Crystal; Space group; Case; Functional; Remark; Result
layered hexagonal (held flat) ZnO with S on 8.33% of the anion sites; -; stress-free, Zn48O44S4 cell; r²SCAN+rVV10; -; "mean atomic charge of Zn from Bader analysis 1.28 e; mean atomic charge of O from Bader analysis -1.31 e; mean atomic charge of S from Bader analysis -1.01 e"
uncovered (100) face of Si0.5Ge0.5, reconstructed into asymmetric dimers with primitive (2×2) periodicity; -; F atom (bonded to Si of the surface) of reacted BF3 (split into BF2 (on Ge) and F (on Si)), surface coverage 0.82 nm⁻²; r²SCAN ΔSCF on r²SCAN+rVV10 geometries; "not checked against measurements; one random arrangement of the alloy; other products may be lower"; "F 1s binding energy shift relative to F bonded to B in gas-phase BF3 -4.45 eV; initial-state term of ΔE_B(F 1s) relative to F attached to B in BF3 gas -1.05 eV; F 1s core-level shift minus its initial-state part, relative to F bonded to B in gas-phase BF3 -3.40 eV"
Ru (ruthenium); P6_3/mmc; W-C pair (W on Ru's site and interstitial C), supercell of 96 sites, pair distance 3.60 Å, 2 shared host neighbours, C with 6 neighbouring Ru; DFT-r2SCAN; -; "relaxation volume difference ΔΩ_rel (pair minus sum of isolated defects) 0.0 Å^3; maximum host-atom displacement 0.12 Å; q_Bader(W) 0.88 e; minimum W-Ru distance 2.63 Å; W off-site displacement 0.03 Å; q_Bader(C) -0.84 e"
α-cristobalite SiO2(101) slab bearing 4.9 single silanols (≡Si-OH) per square nanometer of surface; -; band of the O-H stretch of OH bonded to Si (2 modes per cell) at the reacting site after the step O-Hf(C5H5)2Cl* + H2O → O-Hf(C5H5)2(OH)* + HCl (earlier: HfCp2Cl2 binds at O-H and loses Cl as HCl), lateral cell size 1.6 nm²; rev-vdW-DF2; "not checked against measurements; the product may have lower forms"; absolute IR intensity A per cell (E-field perpendicular to the surface) 40 km/mol
C on O's site near the interface of amorphous Al2O3 on amorphous InGaZnO4; -; 1.2 Å into the amorphous InGaZnO4 from interface 1; DFT-r2SCAN; "one site in one model; one charge is only metastable; a nearby site is lower; a lower state of another sort isn't counted; includes a wider rearrangement of the stack; an unsure charge correction; its depth differs with its charge; the same calculation in HSE06 missed its lab check"; +6/+5 CTL referenced to the VBM of amorphous InGaZnO4 3.38 eV
diamond-cubic Ge; Fd-3m; As on Ge's site next to S on Ge's site, at the measured lattice, charge +1, C3v symmetry; DFT-r2SCAN; -; "average S–Ge bond length (3 bonds of the defect S, 64-site supercell, single k-point) 2.378 Å; net spin magnetic moment 0 μ_B"
Se-substituted AlAs (F-43m, 1.56% Se occupancy on the As site, 3.4×10²⁰ cm⁻³); -; non-SOC calculation, ordered array of neutral impurities, host at its undoped r2SCAN lattice constants; HSE06 on r²SCAN geometries; this method missed its lab check; "theoretical host band gap change from the same number of free electrons alone (jellium countercharge, no dopant atoms) -0.023 eV; m*_opt (undoped host + jellium, same electron concentration) 0.362 mₑ; unscreened Drude plasma energy with the dopants replaced by jellium at the same free-electron density 1.14 eV"
ZrSi2 (zirconium disilicide); Cmcm; He trapped at a vacancy of Zr, He at a site neighboring 10 Si; DFT-r2SCAN; not checked against measurements; "E_b of interstitial He to the vacancy (no ZPE, E_b > 0 for attraction) 2.32 eV; E_bind(He_i–vacancy) incl. ZPE (attraction positive) 2.36 eV"
Te-substituted InSb (F-43m, 6.25% Te occupancy on the Sb site, 9.0×10²⁰ cm⁻³); -; non-SOC calculation, ordered array of charge-neutral dopants, undoped r2SCAN+rVV10 cell parameters; HSE06 on r²SCAN geometries; not checked against measurements; "energy shift of the top of the valence band on doping, with the cores of the host atoms lined up -0.113 eV; fraction of spectral weight preserved at the valence band edge 98 %; fraction of the valence band edge state on tellurium 3.1 %; energy shift of the bottom of the conduction band on doping, with the cores of the host atoms lined up -0.149 eV; unfolded weight at the conduction band edge E_c 99 %; CBM weight on Te 2.4 %"
the aqueous cleavage of the Ge-O bond of Ge(OH)3-OGe(OH)3 (a cluster model of GeO2) by acid hydrolysis with H3O⁺; -; 4 further explicit waters, etchant at 1 mol/L, associative path; PBE0-D3(BJ)/SMD//B3LYP-D4; "this method missed its lab check; probably too high, as the hydronium must stay beside the bond"; "effective activation Gibbs energy at 25 °C (maximum rise above the lowest preceding minimum, reactants included) 44.3 kJ/mol; log10 of the Eyring rate constant per bond (s⁻¹) at 25 °C and 1 M etchant 5.0"
rearranged form of bare β-Si3N4(0001); -; one impact of a neutral 25 eV O atom, incident along the normal, aimed at a point 0.1 Å from the highest Si atom, on a line that passes 0.10 Å from Si 0.6 Å below the top and 1.66 Å from N at the top, slab at 0 K, depths below the host's highest atom, negative above it; r²SCAN molecular dynamics; one trajectory, not a mean; "E_kin of the projectile at 0.5 fs 25.11 eV; E_kin of the projectile at 4.1 fs 25.26 eV; E_kin of the projectile at 7.7 fs 25.68 eV; E_kin of the projectile at 11.3 fs 24.93 eV; E_kin of the projectile at 14.9 fs 3.41 eV; E_kin of the projectile at 18.8 fs 3.49 eV"
the reaction Al(Me-amd)Cl* → AlCl* + Me-amd* on Al-terminated Ni2Al3(10-11); -; Me-amd: N,N'-dimethylacetamidinate; harmonic transition-state theory on r²SCAN+rVV10//rev-vdW-DF2; the same calculation in rev-vdW-DF2 missed its lab check on barriers; "log10(k_f/s⁻¹) at 200 °C 4.3; log10(k_f/s⁻¹) at 300 °C 6.0; log10(k_f/s⁻¹) at 400 °C 7.2; log10 of the reverse reaction rate per site in s⁻¹ at unit coverages and 300 °C 5.1"
an extra Co atom in amorphous HfAl2O5; -; charge +1, Fermi level at mid-gap, mean over cells' lowest sites; HSE06 on r²SCAN geometries; "not checked against measurements; a learned potential made the glass"; solution energy referenced to the isolated Co atom -3.05 eV
dissociation of adsorbed HCHO into adsorbed HCO and H on (CH3)3CN-precovered Mo(110) (2.9 (CH3)3CN per nm²); -; simulation cell of 1.75 nm² in the surface plane; optB88-vdW//rev-vdW-DF2; "the same calculation in rev-vdW-DF2 missed its lab check on clean surfaces' barriers; the clean surface's cell may differ in width"; TS energy shift, covered minus clean surface, gas-referenced 0.16 eV
O3 adsorbed on GaAs(100)-(2×2), ending in As dimers with one H each; -; undissociated, 0.78 molecules/nm²; r²SCAN+rVV10; "at best metastable, as a reacted form is lower in r2SCAN+rVV10; a bond of the surface opens"; "d_min(O_ads-Ga_surf) 2.07 Å; d_min(O_ads-As_surf) 1.88 Å; maximum adsorption-induced O–O bond length change 0.213 Å"
C_O with added H near the a-SiO2/a-InGaZnO4 interface; -; 4.0 Å deep in a-InGaZnO4, measured from interface 1; HISS; "one site in one model; the glass itself may hold the carrier; the passivant doesn't stay bonded at the defect; includes a wider rearrangement of the stack; an unsure charge correction; its depth differs with its charge; the same calculation in HSE06 missed its lab check"; +7/+5 CTL referenced to the VBM of amorphous InGaZnO4 3.07 eV
GaSb (gallium antimonide); F-43m; Te on Sb's site at the Ga core of the 90° Shockley partial, Burgers vector 1/6⟨112⟩, line along ⟨110⟩, glide plane (111), core structure: glide set, with the double-period reconstruction, one defect per 17.3 Å of line; HSE06 on r²SCAN geometries; "the same calculation in r2SCAN missed its lab check in Si; includes the potential of a charged line, which depends on the cell; an electronic state is unsure"; defect–dislocation binding energy for q = +1, positive for attraction 0.47 eV
layered hexagonal AlN co-doped with 16.7 cat% Ca and 16.7 cat% Hf, held flat; -; Al32Ca8Hf8N48 SQS supercell, one configuration, coherent with wurtzite (0001) at -2% biaxial strain; DFT (LDA); not checked against measurements; energy above the wurtzite film 398.5 meV per formula unit
Ge–O bond scission in Ge(OGeH3)2(OH)-OGeH3, a molecular model of GeO2, via acidic hydrolysis with H3O⁺ in water; -; explicit solvation by 3 further H2O, 1 mol dm⁻³ etchant, by an associative mechanism; PBE0-D3(BJ)/SMD//B3LYP-D4; "this method missed its lab check; in ωB97M-V/SMD it lies below a neighboring minimum, so is no barrier from that side; probably too high, as the hydronium must stay beside the bond"; Gibbs energy ΔG of transition state 2 (transfer of hydrogen) relative to the infinitely separated reactants at 25 °C 46.0 kJ/mol
amorphous In-Ga-Zn oxide (In:Ga:Zn = 2:3:1); -; "In atom (bonded to 6 O; 3.44 Å from the defect) at an O vacancy with one H 5.5 Å away (charge +1; as H on metal; the missing O was bonded to 1 In and 2 Ga; the metals nearest to the vacant site are Ga at 1.8 Å, Ga at 2.1 Å, In at 2.3 Å, Ga at 2.8 Å and Ga at 3.3 Å)"; DFT-r2SCAN; "not checked against measurements; a learned potential made the glass; without the cell's charged background, about 0.2 eV higher per unit of positive charge; with the core hole its sign may differ"; "initial-state In 1s binding energy relative to the average for indium in the defect-free film -0.25 eV; In 1s binding energy shift in the initial-state approximation, relative to the same atom without the defect -0.02 eV"
wurtzite ZnO(10-10) fluorinated to 11.9 F/nm²; -; "Cl atom (in Cl3Zr; bonded to Zr) of reacted ZrCl4 (split into Cl3F2Zr (with F2 from the slab, on O and Zn) and Cl (on Zn)), surface coverage 0.75 nm⁻²"; r²SCAN ΔSCF on r²SCAN+rVV10 geometries; "not checked against measurements; the surface is metastable, as it has a lower form; other products may be lower"; "Cl 2p3/2 binding energy shift relative to Cl bonded to Zr in gas-phase ZrCl4 -0.85 eV; initial-state term of ΔE_B(Cl 2p3/2) relative to Cl attached to Zr in ZrCl4 gas 0.18 eV; Cl 2p3/2 core-level shift minus its initial-state part, relative to Cl bonded to Zr in gas-phase ZrCl4 -1.03 eV"
m-HfO2(-111) (bare, then O exchanged for 2 Br, 5.3/nm²); -; recoil ejection of HfBr2 from the surface, centre-of-mass kick of 12.2 eV on HfBr2 along the outward normal, anchored by 3 Hf-Br and 1 Hf-O bonds, Hf 2.07 Å under the highest atom, 1.31 nm² cell, 0 K, one trajectory, fragment defined as the kicked atoms plus attached ligands, excluding any that came off; r²SCAN molecular dynamics; may be off, as the trajectory didn't conserve energy well; "retarding force on the leaving fragment at 20.04 fs 5.36 eV/Å; retarding force on the leaving fragment at 44.04 fs 6.87 eV/Å; retarding force on the leaving fragment at 71.81 fs -0.77 eV/Å; retarding force on the leaving fragment at 101.64 fs 3.59 eV/Å; retarding force on the leaving fragment at 139.95 fs 0.49 eV/Å; retarding force on the leaving fragment at 179.47 fs -0.17 eV/Å"
As2Se3; C2/m; interstitial Co; DFT-HSE06; "a lower state may be missing; a charge may not be stable; this method missed its lab check"; lowest stable net charge -1 e
dangling-bond center P2O≡In• near the interface between Al2O3 and an In-terminated InP(001) substrate; -; 0.4 Å into the InP from interface 2, the lower cation-terminated (001) face of InP against Al2O3, total charge 0, reaction: In-H + H2O → In-OH + H2; r²SCAN+rVV10; "one path at one site in one model; an end point may not be fully relaxed; the path dips below its start; not checked against measurements"; IS energy vs. isolated neutral passivated site + H2O(g) -0.78 eV
AlN (aluminum nitride); -; Al-site Li adjacent to Al-site Si (LiAl–SiAl), charge 0, spin 1/2, about C1 symmetry, nucleus: Al with 4 N at 1.87 to 1.91 Å, 1.89 Å from the atom with the most spin, the lower in isotropic coupling's size of 2 such; PBEsol on HSE06 geometries; -; "quadrupole coupling constant C_Q(²⁷Al) 5.16 MHz; net unpaired spin inside the atomic Voronoi polyhedron -0.001 electrons"
amorphous InGaO_x (In/Ga = 1/1); -; "In atom (neighbours O at 2.15, 2.15, 2.16, 2.19, 2.25 and 2.27 Å; nearest metal Ga at 3.24 Å; 3.62 Å from the defect) at an O vacancy with one H 3.4 Å away (charge 0; as H on metal; the missing O was bonded to 3 In and 1 Ga; the metals nearest to the vacant site are In at 1.6 Å, Ga at 2.2 Å, In at 2.3 Å, In at 3.3 Å and Ga at 3.6 Å)"; DFT-r2SCAN; "not checked against measurements; a learned potential made the glass; this method's Ga and In couplings were 30 to 70% too small in two measured radicals; the isotropic part lacks core polarization; this form is never the stable one in HSE06"; "Fermi contact term for ¹¹⁵In 36.0 MHz; ¹¹⁵In hyperfine coupling tensor principal component (smallest in magnitude) 33.9 MHz; ¹¹⁵In HFCC (intermediate-magnitude principal component) 34.0 MHz; ¹¹⁵In hyperfine interaction along the principal axis of strongest coupling 40.1 MHz"
aqueous-phase acidic hydrolysis of the silicon–nitrogen bond by H3O⁺ in silicon nitride modeled as the Si(NH2)3-NH2 cluster; -; explicit solvation by 2 further H2O, 1 mol dm⁻³ etchant, by an associative mechanism; ωB97M-V/C-PCM//B3LYP-D4; this method missed its lab check; free energy of the product complex with respect to the isolated reactants at 25 °C -159.0 kJ/mol
amorphous 1:2:1 indium-gallium-zinc oxide; -; "O atom (neighbours Zn at 1.91 Å (which has 4 O), Ga at 1.97 Å (4 O), Zn at 2.11 Å (5 O), In at 2.15 Å (6 O); 3.38 Å from the defect) at an O vacancy holding one H (charge 0; as H on metal; the missing O was bonded to 1 In, 1 Ga and 1 Zn; nearest metals Zn at 1.7 Å, Ga at 2.0 Å, In at 2.6 Å, Ga at 3.1 Å and Ga at 3.3 Å)"; LAK on r²SCAN geometries; "not checked against measurements; a learned potential made the glass; it may ionize in a larger cell; this form is never the stable one in HSE06"; "Fermi contact coupling A_iso of ¹⁷O -47.7 MHz; ¹⁷O hyperfine tensor eigenvalue closest to zero -39.9 MHz; oxygen-17 principal hyperfine parameter A of intermediate magnitude -40.1 MHz; ¹⁷O hyperfine principal value (largest in magnitude) -63.2 MHz"
Al3GaP4; P-43m; P-site Cl (ClP), ordered alloy; DFT-HSE06; -; "Cl–Al nearest-neighbour bond length for charge +2 2.55 Å; displacement of Cl from the lattice site in charge state +2 0.15 Å; Cl–Al nearest-neighbour bond length for charge +1 2.46 Å; displacement of Cl from the lattice site in charge state +1 0.20 Å; Cl–Al nearest-neighbour bond length for charge 0 2.31 Å; displacement of Cl from the lattice site in charge state 0 0.95 Å"
hexagonal lanthanum oxide; -; O-site C (CO), 0 charge state, S = 1, 6-fold coordinated O site, average O–La bond length 2.73 Å, near-C2h symmetry; DFT-HSE06; "such values missed their lab check; not corrected for spin contamination; values under 150 MHz may be the supercell's"; "spin-spin dipolar zero-field splitting parameter D 18285 MHz; spin-spin ZFS parameter abs(E_SS) 50 MHz"
BN (boron nitride); F-43m; B-site Be adjacent to an interstitial H atom (Be_B–H_i), energetically preferred configuration in each charge state; DD-r²SCAN; "the pair may not be bound; not checked against measurements"; "relaxation volume ΔV_rel of the -2 charge state, Fermi energy at the valence band edge 7.9 Å^3; relaxation volume (charge state -2, electron reservoir at the CBM) 6.7 Å^3; lowest (most negative or least positive) strain derivative of the formation energy among defect orientations, (001) biaxial tension, charge state -2, Fermi level at the valence band maximum -326 meV/%; (dE_f/dε_∥)_max over orientations, (001) biaxial strain, tension positive, q = -2, E_F = E_VBM -301 meV/%; strain derivative of the defect formation energy for uniaxial stress along [110] (tensile strain positive), charge state -2, E_F at the VBM, minimum over defect orientations -198 meV/%; max ∂E_form/∂ε for [110] uniaxial stress, tension positive, maximum taken over orientations, charge state q = -2, ε_F = VBM -131 meV/%"
ligand-exchange pathway from RhF6 + Ga(CH3)3 to Rh(CH3)F5 + Ga(CH3)2F in the gas phase; -; -; ωB97M-V//ωB97X-D3(BJ); "not checked against measurements; one step's saddle wasn't found in DFT"; transition-state enthalpy at 298 K relative to the separated reactants, quartet path, step 1 of 2 -336.2 kJ/mol